First-principles data

bare rutile TiO2(110), O atom (in OH; bonded to H, and to Ti of the surface) of the adsorbed product of the step H2O → OH* + H* (H2O dissociates at a bond to H), coverage 0.87 per nm² by HSE06 ΔSCF on r2SCAN+rVV10 geometries (remark: the product may have lower forms) => EB(O 1s) (adsorbate-free surface E_vac = 0, calibrated to one experimental line) 537.11 eV, O 1s binding energy shift relative to the substrate peak 0.97 eV
low quartz SiO2(10-10) with 7.6 vicinal hydroxyls per nm², O atom (bonded to O and Si of the surface) of reacted atomic O (turned into HO2 (with OH from the slab, on Si)), coverage = 0.76/nm2 by r2SCAN ΔSCF on r2SCAN+rVV10 geometries (remark: its lab check passed, but had no case like this; other products may be lower; less sure, as electrons probably drifted into a level that the hole pulls down) => EB(O 1s) (adsorbate-free surface E_vac = 0, calibrated to one experimental line) 539.37 eV, O 1s binding energy shift relative to the substrate peak 1.25 eV, final-state contribution to the O 1s core-level shift relative to the substrate peak 0.11 eV
HfO2(001) (monoclinic, aminated, 3.8 bridging NH2 + 3.8 bridging OH per nm²), surface O atom (bonded to H and 2 Hf; accepting an H bond from O, donating an H bond to O; 0.4 Å below the adsorbate-free surface's top heavy atom) beside reacted hexafluoroacetylacetone (enol) (split into C5HF6O2 (on Hf) and H (on O)), coverage = 0.95/nm2 by PBEsol ΔSCF on r2SCAN+rVV10 geometries (remark: its lab check passed, but had no case like this; the surface is metastable, as it has a lower form; other products may be lower) => EB(O 1s) (adsorbate-free surface E_vac = 0, calibrated to one experimental line) 535.93 eV, O 1s binding energy shift relative to the substrate peak 1.11 eV
clean Cu(100) surface, O atom (bonded to Mo, and to 2 Cu of the surface) of intact adsorbed MoO2Cl2, coverage = 0.99/nm2 by PBEsol ΔSCF on r2SCAN+rVV10 geometries (remark: its lab check passed, but had no case like this; at best metastable, as a reacted form is lower) => O 1s core-level binding energy relative to EF (calibrated against one experimental peak) 530.74 eV
H/Ge(100)-(2×1) (1 ML, one H per dimer atom), O atom (in HO3; bonded to O, and to Ge of the surface) of reacted O3 (turned into HO3 (with H from the slab, on Ge)), coverage = 0.78/nm2 by PBEsol ΔSCF on r2SCAN+rVV10 geometries (remark: other products may be lower; less sure, as electrons probably drifted into a level that the hole pulls down) => EB(O 1s) (adsorbate-free surface E_vac = 0, calibrated to one experimental line) 536.54 eV
ZnO(0001) (wurtzite, hydroxylated, 5.6 bridging OH/nm²), surface O atom (bonded to H and Zn, and to In of the adsorbate; donating an H bond to O; 0.6 Å above the adsorbate-free surface's top heavy atom) beside the adsorbed product of the step O-InEt2* + H2O → O-InEt(OH)* + C2H6 (earlier: InEt3 binds at O-H and loses Et as C2H6), coverage = 0.92/nm2 by HSE06 ΔSCF on r2SCAN+rVV10 geometries (remark: its lab check passed, but had no case like this; the slab has an unscreened polarization field; the slab's own field lowers the top's lines by roughly 0.2 eV against the substrate's; the product may have lower forms) => EB(O 1s) (adsorbate-free surface E_vac = 0, calibrated to one experimental line) 534.45 eV, O 1s binding energy shift relative to the substrate peak 1.34 eV
bare Cu2O(111), surface O atom (bonded to H and 3 Cu; 0.3 Å below the adsorbate-free surface's top heavy atom) beside reacted hexafluoroacetylacetone (enol) (split into C5HF6O2 (on Cu) and H (on O)), coverage 0.81 per nm² by HSE06 ΔSCF on r2SCAN+rVV10 geometries (remark: its lab check passed, but had no case like this; another termination may be more stable; the surface is metastable, as it has a lower form; includes a rearrangement of the slab; other products may be lower) => EB(O 1s) (adsorbate-free surface E_vac = 0, calibrated to one experimental line) 537.83 eV, O 1s binding energy shift relative to the substrate peak 2.16 eV
bare C54-TiSi2(001), O atom (bonded to C, and to Ti of the surface; one of 4 alike) of intact adsorbed dicobalt hexacarbonyl tert-butylacetylene, coverage 0.64 per nm² by RPBE ΔSCF on r2SCAN+rVV10 geometries (remark: its lab check passed, but had no case like this; the thin slab distorts; the surface is metastable, as it has a lower form; partly dissociated, with a bond stretched by over 18%) => O 1s core-level binding energy relative to EF (calibrated against one experimental peak) 530.70 eV
clean (-111)-oriented monoclinic ZrO2 surface, O atom (in C9H21O3Ti; bonded to C and Ti) of reacted Ti(OiPr)4 (split into C9H21O3Ti (on O and Zr) and C3H7O (on Zr)), coverage = 0.56/nm2 by PBEsol ΔSCF on r2SCAN+rVV10 geometries (remark: its lab check passed, but had no case like this; other products may be lower) => EB(O 1s) (adsorbate-free surface E_vac = 0, calibrated to one experimental line) 536.64 eV, O 1s binding energy shift relative to the substrate peak 1.30 eV
amorphous InGaZnO4 surface at a coverage of 6.9 OH per nm², surface O atom (bonded to H and In, and to Zn of the adsorbate; donating an H bond to O; 2.1 Å below the adsorbate-free surface's top heavy atom) beside the adsorbed product of the step O-H* + O-ZnEt* → (O)2Zn* + C2H6 (earlier: ZnEt2 binds at O-H and loses Et as C2H6), coverage = 0.86/nm2 by r2SCAN ΔSCF on r2SCAN+rVV10 geometries (remark: its lab check passed, but had no case like this; one small patch, and a learned potential made the glass; the surface is metastable, as it has a lower form; the product may have lower forms) => EB(O 1s) (adsorbate-free surface E_vac = 0, calibrated to one experimental line) 535.97 eV, O 1s binding energy shift relative to the substrate peak 1.43 eV, initial-state part of BE(O 1s) − BE(substrate O 1s) 0.63 eV, final-state contribution to the O 1s core-level shift relative to the substrate peak 0.80 eV
bare Si0.5Ge0.5(100) slab with surface dimers buckled in a p(2 × 2) pattern, O atom (bonded to C, and to Si of the surface) of intact adsorbed CO2, coverage = 0.82/nm2 by PBEsol ΔSCF on r2SCAN+rVV10 geometries (remark: one random arrangement of the alloy) => EB(O 1s) (adsorbate-free surface E_vac = 0, calibrated to one experimental line) 536.59 eV
clean Rh(111) surface, O atom (in C3NiO3; bonded to C; O-C 1.14 Å) of the adsorbed product of the step Ni(CO)4 → Ni(CO)3* + CO*, coverage = 1.01/nm2 by r2SCAN ΔSCF on r2SCAN+rVV10 geometries (remark: its lab check passed, but had no case like this; the product may have lower forms; a charge-transfer final state, so the main line may lie higher) => O 1s core-level binding energy relative to EF (calibrated against one experimental peak) 532.58 eV
hydroxylated bixbyite In2O3(111) substrate with 3.4 × 10¹⁴ bridging OH groups/cm², O atom (in C2H6InO3; bonded to 2 O) of the adsorbed product of the step O-InMe2* + O3 → O-InMe(CH2-OOOH)* (earlier: InMe3 binds at O-H and loses Me as CH4), coverage = 0.56/nm2 by PBEsol ΔSCF on r2SCAN+rVV10 geometries (remark: its lab check passed, but had no case like this; the product may have lower forms; less sure, as electrons probably drifted into a level that the hole pulls down) => EB(O 1s) (adsorbate-free surface E_vac = 0, calibrated to one experimental line) 539.06 eV, O 1s binding energy shift relative to the substrate peak 5.01 eV
bare hexagonal La2O3(0001), surface O atom (bonded to 4 La; 1.1 Å below the adsorbate-free surface's top heavy atom) beside reacted H2S (split into SH (on La) and H (on O)), coverage 0.83 per nm² by PBEsol ΔSCF on r2SCAN+rVV10 geometries (remark: its lab check passed, but had no case like this; other products may be lower; a little less sure, as it converged slowly) => EB(O 1s) (adsorbate-free surface E_vac = 0, calibrated to one experimental line) 533.20 eV
amorphous Al2O3 with 7.2 OH per nm², O atom (bonded to C and Si; one of 3 alike) of intact adsorbed Si(OEt)4, coverage 0.45 per nm² by HSE06 ΔSCF on r2SCAN+rVV10 geometries (remark: its lab check passed, but had no case like this; one small patch, and a learned potential made the glass; the surface is metastable, as it has a lower form) => EB(O 1s) (adsorbate-free surface E_vac = 0, calibrated to one experimental line) 537.99 eV, O 1s binding energy shift relative to the substrate peak 2.00 eV
β-Si3N4 (0001) facet functionalized with NH2 at 6.0/nm² and NH at 6.0/nm², O atom (in a molecule with no bond to the surface; bonded to C and Hf) of intact adsorbed Hf(MeCp)2Me(OMe), coverage = 0.67/nm2 by PBEsol ΔSCF on r2SCAN+rVV10 geometries (remark: its lab check passed, but had no case like this) => EB(O 1s) (adsorbate-free surface E_vac = 0, calibrated to one experimental line) 535.51 eV